{"compound": "bare amorphous InGaZnO4", "system": "O atom (bonded to C, and to Ga of the surface) of intact adsorbed CO2, coverage 0.86 per nm²", "method": "r²SCAN ΔSCF on r²SCAN+rVV10 geometries", "remark": "its lab check passed, but had no case like this; one small patch, and a learned potential made the glass; a bond of the surface opens", "O 1s BE (vs. E_vac of the adsorbate-free surface, one-point calibration to experiment) [eV]": 538.03, "O 1s binding energy shift relative to the substrate peak [eV]": 2.00, "initial-state term of ΔEB(O 1s) relative to the substrate line [eV]": 0.70, "O 1s core-level shift from the substrate line (final-state part only) [eV]": 1.30}